DFT results

TASK predicts that V_Ge near the SiO2/Si0.5Ge0.5(001) interface with Si0.5Ge0.5 coherently strained to Si (4.9 Å into Si0.5Ge0.5 from interface 2, local environment 2 Ge + 2 Si) (remark: one site in one model; one charge is only metastable; not converged with the cell's size; the same calculation in HSE06 missed its lab check) has a transition level above valence band of Si0.5Ge0.5 (+1/0) of -0.38 eV.